{"compound": "orthorhombic YSnSi", "space_group": "Fdd2", "method": "SG4", "remark": "doubtful: it includes the strain energy of another functional's geometry", "ΔE_mix vs. I41/amd YSi2 and I41/amd YSn2 [meV atom⁻¹]": 80.91}